potassium sodium gallium arsenide (K2NaGaAs2) (space group Ibam); TASK; calculated Eg^dir − Eg (TASK) 0.04 eV
ScInSe2 (space group R-3m); TASK; calculated Eg^dir − Eg (TASK) 0.51 eV
ZnInAsS (space group R3m); TASK; calculated Eg^dir − Eg (TASK) 0.00 eV
langasite-type La3Ga5ZrO14; TASK; calculated Eg^dir − Eg (TASK) 0.07 eV
3C-germanium carbide; TASK; calculated Eg^dir − Eg (TASK) 1.85 eV
olivine-type Ca2GeS4; TASK; calculated Eg^dir − Eg (TASK) 0.00 eV
Sn2Nb2O7 (space group C2/m); TASK; calculated Eg^dir − Eg (TASK) 0.09 eV
silver zinc gallium sulfide (AgZn2GaS4) (space group I-42m); TASK; calculated Eg^dir − Eg (TASK) 0.00 eV